Computed values

[PET-OMat-S (machine-learned potential)] Cu4Zn3 (R-3), point defect Cd_Zn, 1 in 12: substitution energy E_sub = 0.46 eV
[LDA] La2AsSe (I41/amd), Sb substituting for As, 1 in 8 (remark: doubtful: it includes the strain energy of another functional's geometry): substitution energy E_sub = 0.88 eV
[LDA+SOC] HfZrBiSb (P-3m1), point defect Sn_Sb (next to 6 Zr), 1 in 8: substitution energy E_sub = 0.51 eV
[PBEsol] Ca6Mg2O (Fm-3m), Cl substituting for O, 1 in 4: substitution energy E_sub = 2.75 eV
[PBEsol] Sc6ZrS8 (Fm-3m), Se substituting for S (6-fold site), 1 in 32 (remark: doubtful): substitution energy E_sub = 0.80 eV
[r2SCAN+rVV10] ScCoSn4 (Fmmm), Zn substituting for Co, 1 in 4 (remark: doubtful): substitution energy E_sub = 0.88 eV
[optB88-vdW] La5GaTe8 (I-4), point defect Ca_La (site 2 of 2), 1 in 10 (remark: doubtful: it includes the strain energy of another functional's geometry): substitution energy E_sub = 1.10 eV
[r2SCAN+D3(BJ)] PtTe (R-3m), point defect As_Te, 1 in 14 (remark: doubtful): substitution energy E_sub = 0.39 eV
[LDA] H2MnPCO6 (C2/m), point defect As_P, 1 in 4 (remark: doubtful: it includes the strain energy of another functional's geometry): substitution energy E_sub = 4.40 eV
[HSE06] H6AlO4I (C2/c), Sn substituting for Al, 1 in 4: substitution energy E_sub = 5.98 eV
[r²SCAN] V9Te8 (P1), point defect Bi_V (site 1 of 9), 1 in 18 (remark: doubtful): substitution energy E_sub = -1.91 eV
[PET-OMat-S (machine-learned potential)] C11b Ti2Pd, point defect Pt_Pd, 1 in 9: substitution energy E_sub = -0.79 eV